Simulation summary

Crystal & Symmetry & Method & Remark & ΔE_f [eV/atom] \\
\hline
Cu4PdSr & F-43m, No. 216 & HSE & doubtful: it includes the strain energy of another functional's geometry & -0.14 \\
Ga3B2Bi5 & I-4m2, No. 119 & r²SCAN+SOC & - & 0.44 \\
Rh3Ca2 & Immm, No. 71 & optB88-vdW & doubtful: it includes the strain energy of another functional's geometry & -0.41 \\
IrCaLiH6 & F-43m, No. 216 & r²SCAN & - & -0.65 \\